[r²SCAN+rVV10] Ag3 Ba1 S3 [P6₃/m, no. 176]: Ag 4d projected DOS at the Fermi level (states/eV per Ag atom) = 0.28, Ba 5d projected DOS at the Fermi level (states/eV per Ba atom) = 0.098, S 3p projected DOS at the Fermi level (states/eV per S atom) = 0.60